First-principles data

GGA-PBE run on 1T-ZrS2 [P-3m1] finished: volume = 26.5 Å³/atom
r²SCAN run on ScAgCs₂F₆ [P4/mmm] finished: formation energy = -3.19 eV/atom
r²SCAN run on KCrI3 [Pnma] finished: largest atomic moment = 3.76 μB, magnetisation = 0.26 T, lead of parallel spins over the best other order = 12 meV per magnetic atom
HSE run on Ga₂CdSiSb₄ [I4̄2m] finished: calculated least direct gap = 0.71 eV
r²SCAN run on BiRh₂Te [P6̄m2] finished: volume = 20.5 Å³/atom
r²SCAN run on Cu₂BaO₄ [Fmmm] finished: volume = 15.7 Å³/atom
r²SCAN run on AuBa₂As [Fm3̄m] finished: density = 7.14 g/cm³, energy above competing phases = 24 meV/atom, cohesive energy = 3.73 eV/atom
DD-r2SCANH with spin-orbit coupling run on Ag₂TlKS₂ [Pm] finished: calculated band gap = 2.00 eV